{"compound": "reaction NiCp(NO)* → Ni(NO)* + (Cp)* on Al/Ni-terminated NiAl(110) precovered with 6.4 CH3 per nm²", "system": "cell cross-section 0.94 nm^2", "method": "harmonic transition-state theory on RPBE//rev-vdW-DF2", "remark": "a lower path may have been missed; only an estimate, as no saddle converged; may be too fast, as any rise to the separated fragments isn't counted", "log10 γ (reaction probability per gas-phase collision with the surface, no blocking by the layer, 300 °C)": -22.7}
{"compound": "CH₃OH* dissociation to CH₂OH* + H* on Cl/Ru(0001) with 5.9 Cl atoms/nm²", "system": "cell cross-section 1.02 nm^2", "method": "harmonic transition-state theory on rev-vdW-DF2", "remark": "this method missed its lab check on clean surfaces' barriers; any barrier to entering the layer is left out", "log10 γ (reaction probability per gas-phase collision with the surface, no blocking by the layer, 300 °C)": -3.6}
{"compound": "the reaction HCOOH* → HCOO* + H* on Ir(111) precovered with 1.2 (EtCp) per nm²", "system": "1.61 nm² cell", "method": "harmonic transition-state theory on optB88-vdW//rev-vdW-DF2", "remark": "the same calculation in rev-vdW-DF2 missed its lab check on clean surfaces' barriers; any barrier to entering the layer is left out", "log10 γ (reaction probability per gas-phase collision with the surface, no blocking by the layer, 300 °C)": 0.0}
{"compound": "elementary step RhCl(PF₃)₂* → RhCl(PF₃)* + PF₃* on Rh(211) at an Si precoverage of 4.5 nm⁻²", "system": "cell cross-section 1.78 nm^2", "method": "harmonic transition-state theory on optB88-vdW//rev-vdW-DF2", "remark": "the same calculation in rev-vdW-DF2 missed its lab check on clean surfaces' barriers; no saddle, as the path falls straight to the products; may be too fast, as any rise to the separated fragments isn't counted; further bonds break past the saddle", "reactive sticking coefficient at 300 °C (log10)": 0.0}
{"compound": "reaction AlH(CH3)2* → Al(CH3)2* + H* on Al-terminated γ-TiAl(110) precovered with 17.5 Al per nm²", "system": "cell cross-section 1.37 nm^2", "method": "harmonic transition-state theory on optB88-vdW//rev-vdW-DF2", "remark": "the same calculation in rev-vdW-DF2 missed its lab check on clean surfaces' barriers", "reactive sticking coefficient at 300 °C (log10)": 0.0}
{"compound": "elementary step CH₃CH₂I* → CH₃CHI* + H* on CH₂CHCHCH₂-covered Mo(110) with 1.8 preadsorbed CH₂CHCHCH₂ per nm²", "system": "cell cross-section 1.12 nm^2", "method": "harmonic transition-state theory on RPBE//rev-vdW-DF2", "remark": "the layer has a lower arrangement that the search missed; any barrier to entering the layer is left out; only an estimate, as no saddle converged; may be too fast, as any rise to the separated fragments isn't counted; a reactant or product has no intact minimum; further bonds break past the saddle", "log10 γ (reaction probability per gas-phase collision with the surface, no blocking by the layer, 300 °C)": -4.6}
{"compound": "*AlH(CH₃)₂ → *AlH(CH₃) + *CH₃ on RhAl(110) (Al/Rh-terminated, Rh precoverage 15.8 nm⁻²)", "system": "cell cross-section 1.01 nm^2", "method": "harmonic transition-state theory on RPBE//rev-vdW-DF2", "remark": "the barrier may be far too high, as the top wasn't joined to the reactant; no saddle, as the path falls straight to the products", "reactive sticking coefficient at 300 °C (log10)": 0.0}
{"compound": "reaction RuCp2* → Ru(Cp)* + (Cp)* on Al-terminated RuAl(100) precovered with 22.3 Ru per nm²", "system": "cell cross-section 1.61 nm^2", "method": "harmonic transition-state theory on optB88-vdW//rev-vdW-DF2", "remark": "the same calculation in rev-vdW-DF2 missed its lab check on clean surfaces' barriers; the program warned about an electronic state; the search may have missed a lower arrangement of the layer; may be too fast, as any rise to the separated fragments isn't counted", "reactive sticking coefficient at 300 °C (log10)": 0.0}
{"compound": "reaction NiCp(NO)* → Ni(Cp)* + NO* on Ni/Si-terminated NiSi(111) precovered with 2.6 N(CH3)2 per nm²", "system": "cell cross-section 1.16 nm^2", "method": "harmonic transition-state theory on optB88-vdW//rev-vdW-DF2", "remark": "the same calculation in rev-vdW-DF2 missed its lab check on clean surfaces' barriers; the layer rearranges into a higher form than its reference, and a lower one may exist; may be too fast, as any rise to the separated fragments isn't counted", "log10 γ (reaction probability per gas-phase collision with the surface, no blocking by the layer, 300 °C)": 0.0}
{"compound": "SiH₄* → SiH₃* + H* elementary reaction on Si-terminated MnP-type RhSi ((011) facet, axes b < a < c) with an Cl precoverage of 8.8 per nm²", "system": "cell cross-section 1.58 nm^2", "method": "harmonic transition-state theory on optB88-vdW//rev-vdW-DF2", "remark": "the same calculation in rev-vdW-DF2 missed its lab check on clean surfaces' barriers; any barrier to entering the layer is left out; the saddle is mainly another motion than the bond's breaking", "log10 γ (reaction probability per gas-phase collision with the surface, no blocking by the layer, 300 °C)": -5.0}
{"compound": "the reaction Ti(N(CH3)2)3(Cp)* → Ti(CH3NCH2)(N(CH3)2)2(Cp)* + H* on Si-terminated C54-TiSi2(111) precovered with 8.8 Cl per nm²", "system": "1.82 nm² cell", "method": "harmonic transition-state theory on rev-vdW-DF2", "remark": "this method missed its lab check on clean surfaces' barriers; the surface itself rearranges; counts from the reactant's rearranged layer; may include a further rebuilding of the surface; any barrier to entering the layer is left out; only an estimate, as no saddle converged; may be too fast, as any rise to the separated fragments isn't counted", "log10 γ (reaction probability per gas-phase collision with the surface, no blocking by the layer, 300 °C)": -3.0}
{"compound": "reaction C6H6* → cyclo[CCHCHCHCHCH]* + H* on Ru/Si-terminated CsCl-type RuSi(110) precovered with 14.4 Si per nm²", "system": "cell cross-section 0.97 nm^2", "method": "harmonic transition-state theory on RPBE//rev-vdW-DF2", "reactive sticking coefficient at 300 °C (log10)": -16.0}